We ran DFT-PBE on cooperite (PtS) (-1% equibiaxial strain in (001)) and found that its energy relative to the unstrained cell is 1.947 meV/atom and its mean in-plane stress, positive in tension is -1.552 GPa. When wurtzite SiC (uniaxial strain ∥ [0001]: -2.4%) is calculated with revPBE, the energy relative to the unstrained cell is 10.15 meV/atom and the uniaxial stress, positive in tension is -12.70 GPa. When B<sub>2</sub>NP (No. 38) (-4.5% [100] uniaxial strain, lateral dimensions fixed) is calculated with DFT (LDA), the energy relative to the unstrained cell is 33.16 meV/atom and the uniaxial stress, positive in tension is -21.82 GPa. We ran PET-MAD-S 1.6 (machine-learned potential) on anduoite (RuAs<sub>2</sub>) (+1% equibiaxial strain in (001)) and found that its energy relative to the unstrained cell is 3.951 meV/atom and its mean in-plane stress, positive in tension is 3.653 GPa.